Simulation summary

Calculations on antiperovskite Mg₃NSb with DFT-r2SCAN yield a density ρ of 4.23 g/cm3 and an atomization energy per atom of 3.25 eV per atom.